Computed values

Mo1 Ta2 W2 (010) surface (space group Cm, No. 8), 4.5 Å thick by WC -> work function Φ 4.65 eV
In1 Li2 Pd1 (110) surface (space group F$\bar{4}$3m, No. 216), 6.7 Å thick by PW91 -> work function Φ 3.76 eV
B2 Co1 Ni1 (001) surface (space group P2$_{1}$/m, No. 11), 5.3 Å thick by GGA-PBEsol -> work function Φ 4.69 eV
Mo1 Si6 W2 (001) surface (space group C222, No. 21), 6.6 Å thick by r2SCAN+rVV10 -> work function Φ 4.27 eV
Rh (space group Fm-3m), (001) surface, 23.0 Å film by GGA-PBE -> work function Φ 5.08 eV; vs expt.: Rh (fcc, Fm-3m): work function 4.8 eV (photoelectric)
In2 P1 Sb1 (11$\bar{2}$0) surface (space group R$\bar{3}$m, No. 166), 4.0 Å thick by GGA-PBE -> work function Φ 4.60 eV
Cu2Sb-type manganese aluminum germanide (100) surface (space group P4/nmm, No. 129), 5.8 Å thick by GGA-PBEsol -> work function Φ 4.64 eV
TiSb$_{2}$ (titanium diantimonide) (space group I4/mcm, No. 140), (101) slab, 10.8 Å thick by GGA-PBE -> work function Φ 4.18 eV
HfTiMo2C4 (space group C2/m), (010) surface, 7.8 Å film by GGA-PBE -> work function Φ 3.86 eV
N5 Ti4 Zr1 (001) surface (space group I4/m, No. 87), 6.4 Å thick by r²SCAN -> work function Φ 2.61 eV
Pd5 Pt1 Si3 (010) surface (space group Amm2, No. 38), 11.1 Å thick by r²SCAN -> work function Φ 4.66 eV
Ta3 Ti1 (110) surface (space group Fm$\bar{3}$m, No. 225), 9.3 Å thick by r²SCAN -> work function Φ 4.77 eV